We ran HSE06+D3 on ordered W<sub>0.5</sub>Mo<sub>0.5</sub>Se<sub>2</sub> [Cm] (at 2 gigapascals) and found that its minimum optical phonon frequency ω<sub>min</sub> at the Γ point (imaginary modes negative) is 108.1 cm^-1.
When ordered Hf<sub>0.5</sub>Zr<sub>0.5</sub>PtGa<sub>2</sub> [Amm2] is calculated with MACE-MPA-0 (machine-learned potential), the minimum optical phonon frequency ω<sub>min</sub> at the Γ point (imaginary modes negative) is 70.74 cm^-1.
When Pt<sub>5</sub>Pd [Cmmm] is calculated with MACE-MPA-0 (machine-learned potential), the minimum optical phonon frequency ω<sub>min</sub> at the Γ point (imaginary modes negative) is 93.53 cm^-1.
We ran DFT (PBEsol) on La<sub>2</sub>NiGe<sub>3</sub> [Pmm2] and found that its minimum optical phonon frequency ω<sub>min</sub> at the Γ point (imaginary modes negative) is 39.01 cm^-1, its electron-phonon coupling parameter is 0.355 and its mean free path l<sub>e</sub> of conduction electrons at 300 K is 4.971 nm.